Compound	Symmetry	Method	Remark	Energy of mixing from WVTe4 and WNbTe4 in the P-6m2 structure [meV/atom]
W2NbVTe8	Imm2	LDA	doubtful: it includes the strain energy of another functional's geometry	7.060